Computed values

According to HSE, GaAl5SbAs5 (#156) ((0001) biaxial strain, ε = -4.5%) has a cell volume per atom of 22.3 Å³/atom. At the r2SCAN+D3(BJ)+SOC level, Mg7Zn (Fm-3m) shows a heat of formation of 0.03 eV per atom. According to DFT-LDA, Sn3PtS3Se5 (#156) (remark: doubtful: it includes the strain energy of another functional's geometry) has a heat of formation of -0.42 eV per atom. According to BLYP, MgZrIrIn (F-43m) has a calculated lowest direct bandgap of 1.083 eV. At the HSE level, CaB2TiO6 (#167) shows a heat of formation of -2.93 eV per atom. At the HSE level, Ba4GeP (P4/mmm) shows a C33 of 55.94 GPa, a C44 of 7.93 GPa, an isotropic Poisson ratio (VRH) of 0.299, a longitudinal wave velocity of the polycrystalline aggregate of 3.123 km/s, a v_t (polycrystal) of 1.671 km/s and a Debye temperature Θ_D from the average sound velocity of 161.9 K. According to r²SCAN, C40 CrSi2 (P6222) (-1.5% biaxial strain in the (0001) plane, other dimensions held) has a ⟨d_NN⟩ of 2.442 Å, a minimum first-shell coordination distance d_min of Cr of 2.444 Å and a maximum first-shell bond length around chromium of 2.486 Å. According to DFT-LDA, GeTe2 (#60) (sheared by +6.75% between the [100] and [001] axes) has a total energy per atom referenced to zero strain of 9.111 meV atom⁻¹ and a τ of 1.542 GPa. At the MACE-MPA-0 (machine-learned potential) level, Ga2In5As2Sb5 (#160) shows a cell volume per atom of 32.5 Å³/atom. According to r²SCAN, Ga3AlN4 (Amm2) (+3% uniaxial strain along [001]) has a maximum first-shell bond length around aluminum of 1.911 Å and a mean transverse strain ε_trans of -1.010 %. According to GGA-PBEsol, YOs2P2 (#139) has a density of states N(E) averaged over approximately E_F ± 0.2 eV of 0.336 states/eV per atom, an isotropic shear modulus μ (Hill approximation) of 113.2 GPa, an isotropic Young's modulus in the Voigt–Reuss–Hill (VRH) scheme of 284.5 GPa, a C11 of 381.4 GPa, a C12 of 146.9 GPa and a C13 of 106.2 GPa. According to GGA-PBEsol, Y2Ni2Te (#187) has a C33 of 136.5 GPa, a C44 of 28.88 GPa, an isotropic Poisson ratio (VRH) of 0.349, a longitudinal wave velocity of the polycrystalline aggregate of 4.356 km/s, a v_t (polycrystal) of 2.098 km/s and a Debye temperature Θ_D from the average sound velocity of 252.6 K. According to r²SCAN, CuNbGe (#139) has a room-temperature resistivity of 24.3 micro-ohm cm. At the GGA-PBEsol level, K2ThCu2S4 (C2/m) (remark: doubtful) shows a total (electronic + ionic) dielectric constant of 11.6. According to HSE, VCo3Al2 (#123) has a density of states N(E) averaged over approximately E_F ± 0.2 eV of 0.269 states/eV per atom, a spin polarisation near the Fermi level of 34.54 % and a maximum spin magnetic moment on a single atom of 1.524 Bohr magnetons. According to vdW-DF3-opt1, SnSi2P3 (#1) has an E_mix (ref. SnP and SiP, both R3m) of 22.72 meV atom⁻¹.